We ran MACE-MPA-0 (machine-learned potential) on CoPdGe2 [P21] and found that its lowest optical phonon at the zone centre (negative if imaginary) is 70.54 cm⁻¹.
We ran PBE+D3(BJ) on S2Se4Sn3 [P3m1, trigonal] and found that its lattice constant a is 3.779 Å and its lattice constant c is 18.02 Å.